r2SCAN predicts that Sn4Rh3NiLa2 (P-4m2) has a CIELAB lightness of 75, an a* of -4, a yellowness (b*) of 8 and a chroma in the CIE L*a*b* colour space of 9.
r2SCAN gives Ga3Rh2Mn (P4/mmm) a CIELAB lightness of 75, an a* of 3, a yellowness (b*) of 0.00 and a chroma in the CIE L*a*b* colour space of 3.
r2SCAN with spin–orbit coupling gives AgMg2InS4 (I-42m) a bandgap (r2SCAN, SOC included) of 2.20 eV.
r2SCAN+rVV10 gives C20H14Co (P-1) a ⟨q_Bader⟩(Co) of 0.77 e, a ⟨q_Bader⟩(C) of -0.09 e and a ⟨q_Bader⟩(H) of 0.07 e.